Calculated properties

As measured, bulk Cu2CdSiS4 (orthorhombic, Pmn21) has a band gap of 2.45 eV. With HISS, we obtain for the (100) surface of Cu₂CdSiS₄ (space group No. 121) (8.1 Å thick film) a calculated smallest direct gap of 1.879 eV.
Calculations on a 2D slab of HfSn₄S₉Se (space group No. 8) (number of layers: 2) with HSE06+D3(BJ) yield a calculated smallest direct gap of 1.830 eV and a hole mass (harmonic mean over directions) of 0.316 m_e.
Calculations on MgGeF4 (space group P1) with HLE16 yield a calculated smallest direct gap of 5.853 eV.
With HISS+SOC, we obtain for a sheet of Sr2SnI6 (space group C2/m) (1 layer) a calculated smallest direct gap of 3.440 eV and a hole mass (harmonic mean over directions) of 1.326 m_e.
With hybrid DFT (HSE06), we obtain for the (110) surface of BaSn2Te3 (space group Pmc21) (12.3 Å film) a calculated smallest direct gap of 1.066 eV.
Calculations on the (010) surface of RbSnCl₃ (space group No. 38) (19.0 Å thick film) with HISS (remark: doubtful: the cells may differ in a second way, such as a distortion that only some of them made, so their differences needn't come from the stated change) yield a calculated smallest direct gap of 2.780 eV.
With HISS+SOC, we obtain for the (110) surface of NaBaHgBi (space group No. 216) (11.3 Å thick film) a calculated smallest direct gap of 0.861 eV.
Calculations on Cd₆S₂Se₃Te (space group No. 157) with TM yield a calculated smallest direct gap of 0.978 eV.
With hybrid DFT (HSE06), we obtain for AgZn₂BO₄ (space group No. 121) a calculated smallest direct gap of 3.092 eV.
Calculations on PbHg4Se5 (space group Imm2) with HISS yield a calculated smallest direct gap of 1.469 eV and a hole mass (harmonic mean over directions) of 1.372 m_e.
Calculations on the (100) surface of MgCd₂S₂Se (space group No. 44) (10.4 Å thick film) with DFT (PBEsol) yield a calculated smallest direct gap of 1.865 eV.
With hybrid DFT (HSE06), we obtain for the (110) surface of Mg2SeTe (space group I-42d) (4.4 Å film) a calculated smallest direct gap of 3.898 eV.
Calculations on the (010) surface of CsAu₂P (space group No. 63) (21.6 Å thick film) with hybrid DFT (HSE06) yield a calculated smallest direct gap of 1.637 eV.
With hybrid DFT (HSE06), we obtain for the (112̄0) surface of NaLiBe₂P₂ (space group No. 164) (5.5 Å thick film) a calculated smallest direct gap of 2.313 eV.
Calculations on the (112̄0) surface of Ga₃AlPSb₃ (space group No. 156) (10.5 Å thick film) with DFT (LDA) yield a calculated smallest direct gap of 1.025 eV.
With WC, we obtain for the (11-20) surface of Ba2H3I (space group P-3m1) (4.4 Å film) a calculated smallest direct gap of 3.010 eV.
In the lab, bulk As (black arsenic, Cmce) shows a band gap of 0.3 eV (direct, bulk). Calculations on a 2D slab of gray As (space group No. 166) (1 monolayer) with HSEsol yield a calculated smallest direct gap of 2.802 eV.
With DFT (r2SCAN), we obtain for the (110) surface of Cs₂PtF₆ (space group No. 225) (12.7 Å thick film) a calculated smallest direct gap of 2.910 eV.
Calculations on a (100)-oriented film of BiAlO₃ (thickness ≈ 8 Å, indices referred to the ordered cell, La substituted for the outermost Bi) with HSEsol yield a calculated smallest direct gap of 3.912 eV.
Calculations on the (010) surface of YScIn₂N₄ (space group No. 11) (5.0 Å thick film) with DFT (r2SCAN) yield a calculated smallest direct gap of 1.097 eV.
With DFT (PBEsol), we obtain for the (112̄0) surface of KAgF₆ (space group No. 166) (3.8 Å thick film) a calculated smallest direct gap of 1.560 eV.
Calculations on the (100) surface of Rb₂MgCl₂Br₂ (space group No. 139) (12.5 Å thick film) with HSEsol yield a calculated smallest direct gap of 4.992 eV.
Calculations on the (010) surface of Ta3O7F (space group Cmmm) (5.3 Å film) with DFT (PBEsol) yield a calculated smallest direct gap of 2.455 eV.
With r2SCAN+rVV10, we obtain for the (010) surface of LaCoC₂ (space group No. 9) (10.8 Å thick film) (remark: doubtful: the gap is so narrow that the bands may be crossed or inverted) a calculated smallest direct gap of 0.258 eV.
With HISS, we obtain for the (100) surface of Mg₃ZnO₄ (space group No. 44) (8.7 Å thick film) a calculated smallest direct gap of 4.697 eV.
With hybrid DFT (HSE06), we obtain for the (112̄0) surface of KClF₂ (space group No. 166) (10.8 Å thick film) a calculated smallest direct gap of 5.218 eV.
Calculations on YI₃ (space group No. 148) with HSE12s yield a calculated smallest direct gap of 4.076 eV.
With PBEsol+D3, we obtain for the (010) surface of CsClF2 (space group C2/m) (12.1 Å film) a calculated smallest direct gap of 3.275 eV.
With hybrid DFT (HSE06), we obtain for the (110) surface of Al₂SiTe (space group No. 122) (10.5 Å thick film) a calculated smallest direct gap of 1.292 eV.
Calculations on the (010) surface of SnGeTe₂ (space group No. 8) (8.6 Å thick film) with hybrid DFT (HSE06) yield a calculated smallest direct gap of 0.897 eV.
With DFT (PBEsol), we obtain for the (010) surface of Mg₂TaN₃ (space group No. 12) (9.2 Å thick film) a calculated smallest direct gap of 0.536 eV.
With hybrid DFT (HSE06), we obtain for the (100) surface of matlockite-type BaFI (space group No. 129) (6.9 Å thick film) a calculated smallest direct gap of 4.074 eV.